First-principles data

| Crystal | System | Theory | Remark | Bonded Br–Ti distance [Å] | Vertical position with respect to the top non-H surface atom prior to adsorption [Å] |
|---|---|---|---|---|---|
| Ru(0001), with a quarter layer of O in hcp hollows (2×2) | Br atom (bonded to Ti) of intact adsorbed TiBr4, coverage 0.99 per nm² | r2SCAN+rVV10 | partly dissociated, with a bond stretched by over 18%; at best metastable, as a reacted form is lower; a bond of the surface opens | 2.38 | 3.5 |